Formula  Symmetry  System  Theory  Remark  Result
Pd6Au5As  P4mm  -  r²SCAN  -  modulus of rigidity 23 GPa; modulus of elasticity 67 GPa
Al2BiSb  I-42d  -  r2SCAN with spin-orbit coupling  -  spin-orbit split-off energy Δ_SO (r2SCAN) 1.405 eV; r2SCAN spin splitting at the valence band maximum 0.000 meV; linear spin-splitting coefficient at the valence band maximum (r2SCAN) 0.03 eV Å; Rashba contribution to the spin texture at the valence band edge (r2SCAN) 0.00 %; r2SCAN spin splitting at the conduction band minimum 0.000 meV
La4Bi2O9  P1  substitutional Sn impurity at the Bi site  the study of a defect (r2SCAN, against HSE06's band edges)  -  formation energy of the defect with the Fermi level at mid-gap, under growth conditions that favour it 0.91 eV
Mo3S3I  R-3  -  r2SCAN+rVV10  -  average volume per atom 20.1 Å³ per atom
Ti3SnN  Pm-3m  -  r²SCAN  -  largest atom-resolved magnetic moment 0.58 Bohr magnetons; J_s 0.45 T; Fermi-level spin polarization magnitude 30 %; lowest energy among non-FM spin configurations, referenced to FM 14 meV per magnetic atom
Cu2Cd2In  P-3m1  -  r²SCAN  -  average volume per atom 18.3 Å³ per atom
Ba2Sb2O7  Imma  -  r2SCAN+rVV10  -  mass per unit volume 6.48 g cm⁻³; E_hull (compound itself excluded from the hull) 2 meV per atom; atomization energy per atom 5.04 eV per atom
(111)-oriented ReBe16Sn15As32 surface  P-4  -  r²SCAN  may be polar  surface energy σ 0.80 J m⁻²
Rb3SmF6  P21/c  -  r²SCAN  -  mass per unit volume 4.03 g cm⁻³; E_hull (compound itself excluded from the hull) 32 meV per atom
Li2CaSnO4  I-42m  -  r²SCAN  -  average volume per atom 11.8 Å³ per atom
ordered Mg0.125Zn0.875SnAs2  I-4  -  HSEsol  -  mass per unit volume 5.46 g cm⁻³; E_hull (compound itself excluded from the hull) 3 meV per atom
Sc16GaGe7Se32  P-43m  -  HSEsol  -  mass per unit volume 4.57 g cm⁻³; E_hull (compound itself excluded from the hull) 98 meV per atom